Simulation summary

amorphous InGaZnO4 of low density (5.24 g/cm³), Ga atom (bonded to 4 O; 2.79 Å from the defect) at an O vacancy holding one H (charge -1; as H on metal; the missing O was bonded to 2 In and 1 Zn; nearest metals In at 1.6 Å, In at 1.8 Å, Zn at 2.2 Å, Zn at 2.6 Å and In at 3.4 Å) by r2SCAN (remark: such values missed their lab check; a learned potential made the glass; metals trap two of the electrons, and in HSE06 such forms are almost never as stable as charge +1) => ⁷¹Ga quadrupolar coupling constant C_Q 20.5 MHz, electric field gradient asymmetry parameter 0.67
a-InGaO (In:Ga = 3:1), Ga atom (bonded to 5 O; 3.93 Å from the defect) at an O vacancy holding one H (charge -1; as H on metal; the missing O was bonded to 3 In and 1 Ga; nearest metals In at 2.0 Å, Ga at 2.1 Å, In at 2.5 Å, In at 3.3 Å and In at 3.6 Å) by HSE06 on r2SCAN geometries (remark: such values missed their lab check; a learned potential made the glass; it may ionize in a larger cell; metals trap two of the electrons, and in HSE06 such forms are almost never as stable as charge +1; includes a lasting rearrangement of the glass) => ⁷¹Ga quadrupolar coupling constant C_Q -8.3 MHz